First-principles data

At the GGA-PBEsol level, the band of the bend of OH bonded to Si (mixed with the motion of the slab's own bonds; the lower in wavenumber of 2 such; one mode per cell) at the reacting site before the step O-H* + SiPh(OMe)3 → O-SiPh(OMe)2* + MeOH on amorphous SiO2 surface with 4.1 OH groups per nm² (in-plane cell area of 1.5 nm²) (remark: not checked against measurements; one small patch, and a learned potential made the glass; less sure, as it couples to atoms that were held) shows an out-of-plane IR intensity per cell of 21 km/mol.